r²SCAN+rVV10 predicts that Hf(NEtMe)4 adsorbed on Si(111), with one H on each top Si atom (coverage 0.65 per nm², intact) has a smallest interatomic distance between non-bonded adsorbate H and surface H atoms of 2.20 angstrom and a largest change in Hf-N bond length on adsorption of 0.013 angstrom.